First-principles data

DFT (PBEsol) predicts that the lead niobium oxide PbNbO3 [Pm-3m, No. 221] has a density of states within about 0.2 eV of the Fermi level of 0.398 states/eV per atom, a shear modulus (Hill average) of 33.74 GPa, a Young's modulus (Hill average) of 95.71 GPa, an elastic constant C11 of 347.5 GPa, an elastic constant C12 of 119.5 GPa and an elastic constant C44 of 10.06 GPa. RPBE gives Co2GaAl [P4/mmm] a density of states within about 0.2 eV of the Fermi level of 0.549 states/eV per atom and a mean Fermi velocity of 2.473 10⁵ m/s. DFT (LDA) gives CoPt3Si4 [Pm] (+1.5% shear strain between [010] and [001]) a density of states within about 0.2 eV of the Fermi level of 0.267 states/eV per atom. AM05 gives SbPbS2 [P63/mmc, No. 194] a density of states within about 0.2 eV of the Fermi level of 0.339 states/eV per atom. DFT (PBE) predicts that cubic nickel monoxide (remark: doubtful) has a density of states within about 0.2 eV of the Fermi level of 0.945 states/eV per atom and a mean Fermi velocity of 4.106 10⁵ m/s. DFT (r2SCAN) predicts that CsCl-type RuTi ([110] axis strained uniaxially by +1.2%) has a density of states within about 0.2 eV of the Fermi level of 0.223 states/eV per atom, a mean Fermi velocity of 7.412 10⁵ m/s, an energy relative to the unstrained cell of 1.576 meV/atom and a uniaxial stress, positive in tension of 3.179 GPa. DFT (PBE) gives the potassium lithium tungsten chloride KLiWCl6 [F-43m, No. 216] a density of states within about 0.2 eV of the Fermi level of 0.989 states/eV per atom. DFT (PBEsol) gives MgCdSeTe [P4/mmm, No. 123] (constrained to the HgMgSeTe lattice) a density of states within about 0.2 eV of the Fermi level of 0.147 states/eV per atom. DFT (LDA) gives TiReS4 [P-6m2] (at 2 GPa) a density of states within about 0.2 eV of the Fermi level of 0.759 states/eV per atom. optB86b-vdW gives In4As3N [P-43m, No. 215] (remark: doubtful) a density of states within about 0.2 eV of the Fermi level of 0.105 states/eV per atom. DFT (PBE) predicts that the lead niobium tin oxide Pb2NbSnO6 [P4/mmm, No. 123] (remark: doubtful) has a density of states within about 0.2 eV of the Fermi level of 0.350 states/eV per atom. WC predicts that MoTaAs2Cl2 [P-6m2, No. 187] (constrained to the TaMoP2Cl2 lattice) has a density of states within about 0.2 eV of the Fermi level of 0.591 states/eV per atom. DFT (PBEsol) gives ordered Sn0.2Si0.3Ge0.5 [Cm, No. 8] (remark: doubtful) a density of states within about 0.2 eV of the Fermi level of 0.024 states/eV per atom. rev-vdW-DF2 predicts that NbScN2Br2 [P-6m2, No. 187] has a density of states within about 0.2 eV of the Fermi level of 0.756 states/eV per atom, a shear modulus (Hill average) of 28.39 GPa, a Young's modulus (Hill average) of 72.97 GPa, an elastic constant C11 of 184.1 GPa, an elastic constant C12 of 86.96 GPa and an elastic constant C13 of 21.45 GPa. DFT (PBEsol) gives Co3SeSn2Te [R3m, No. 160] a density of states within about 0.2 eV of the Fermi level of 0.651 states/eV per atom, a spin polarisation near the Fermi level of 14.21 % and a largest spin moment on one atom of 0.222 μB. WC gives Ti6BSi2 [P-62m, No. 189] (-0.8% biaxial strain parallel to (0001)) a density of states within about 0.2 eV of the Fermi level of 0.672 states/eV per atom. DFT (PBEsol) predicts that the titanium hafnium silicide TiHfSi [P63/mmc, No. 194] (remark: doubtful) has a density of states within about 0.2 eV of the Fermi level of 0.359 states/eV per atom. LAK predicts that GaInNSb [P3m1, No. 156] (-1% biaxial strain parallel to (0001)) has a density of states within about 0.2 eV of the Fermi level of 0.187 states/eV per atom. DFT (PBEsol) gives rock-salt vanadium monocarbide [Fm-3m, No. 225] (at 12 GPa) a density of states within about 0.2 eV of the Fermi level of 0.524 states/eV per atom and a mean Fermi velocity of 4.944 10⁵ m/s. DFT (PBE) predicts that ordered W0.5Mo0.5Ru3 [P-6m2, No. 187] (+3% biaxial strain parallel to (0001)) has a density of states within about 0.2 eV of the Fermi level of 1.049 states/eV per atom. DFT (PBE) predicts that the Tl-Ga-Bi compound TlGaBi2 [P4/mmm, No. 123] ([100] axis strained uniaxially by +1.6%) has a density of states within about 0.2 eV of the Fermi level of 0.474 states/eV per atom and a uniaxial stress, positive in tension of 0.058 GPa. Experiment gives TiN (Fm-3m) a shear modulus of 176.2 GPa, a Young's modulus of 440 GPa, a C11 of 631 GPa (cubic) and a C12 of 165 GPa (cubic). DFT (r2SCAN) gives rock-salt titanium mononitride [Fm-3m, No. 225] a density of states within about 0.2 eV of the Fermi level of 0.408 states/eV per atom, a mean Fermi velocity of 7.311 10⁵ m/s, a shear modulus (Hill average) of 198.9 GPa, a Young's modulus (Hill average) of 487.6 GPa, an elastic constant C11 of 613.8 GPa and an elastic constant C12 of 137.7 GPa. DFT (PBE) predicts that NbHfCN [P4/mmm, No. 123] has a density of states within about 0.2 eV of the Fermi level of 0.368 states/eV per atom, a mean Fermi velocity of 7.689 10⁵ m/s, a Drude plasma energy (mean over directions) of 7.272 eV, a Drude plasma energy (in the basal plane) of 7.323 eV, a Drude plasma energy (along c) of 7.167 eV and a resistivity times mean free path, ρλ (mean over directions) of 7.560 10⁻¹⁶ Ω m². WC predicts that the Ag-Au-Sn compound Ag3Au3Sn2 [P-6m2, No. 187] has a density of states within about 0.2 eV of the Fermi level of 0.284 states/eV per atom. DFT (r2SCAN) predicts that Ta2SiGe [Pmmm] has a density of states within about 0.2 eV of the Fermi level of 0.408 states/eV per atom. optB88-vdW predicts that Ti2CuAl [Cmmm] has a density of states within about 0.2 eV of the Fermi level of 1.075 states/eV per atom and a mean Fermi velocity of 2.966 10⁵ m/s. DFT (PBEsol) gives a sheet of HfVSe2Te2 a density of states within about 0.2 eV of the Fermi level of 0.542 states/eV per atom, a spin polarisation near the Fermi level of 70.95 % and a largest spin moment on one atom of 1.451 μB. rev-vdW-DF2 predicts that Ge4SnSeTe4 [P4mm, No. 99] (remark: doubtful) has a density of states within about 0.2 eV of the Fermi level of 0.448 states/eV per atom. SCAN predicts that V (vanadium) [Im-3m, No. 229] has a density of states within about 0.2 eV of the Fermi level of 1.700 states/eV per atom and a mean Fermi velocity of 4.109 10⁵ m/s. DFT (r2SCAN) gives FeNi2O3 [P-3m1] a density of states within about 0.2 eV of the Fermi level of 0.493 states/eV per atom, a spin polarisation near the Fermi level of -100 % and a largest spin moment on one atom of 3.745 μB. r2SCAN+D3(BJ) gives the copper tin oxide CuSnO2 [P4mm, No. 99] (at 2 GPa) a density of states within about 0.2 eV of the Fermi level of 0.383 states/eV per atom and a mean Fermi velocity of 3.742 10⁵ m/s. DFT (LDA) gives WVS4 [P-6m2] a density of states within about 0.2 eV of the Fermi level of 0.484 states/eV per atom, a spin polarisation near the Fermi level of -12.20 % and a largest spin moment on one atom of 0.205 μB.